Zr4Zn6Al3Sn3 [Fmmm] by r²SCAN (remark: doubtful) => energy of mixing from Zr2Zn3Al3 and Zr2Zn3Sn3 in the Pmmm structure -33.32 meV/atom